Simulation summary

Within DFT (r2SCAN), the nickel iron chromium oxide NiFeCrO<sub>4</sub> [Imma] is found to have a calculated energy band gap of 1.30 eV. Within r2SCAN+rVV10, the lithium gold chloride LiAuCl<sub>2</sub> [P4<sub>2</sub>/mcm] is found to have a calculated energy band gap of 2.53 eV.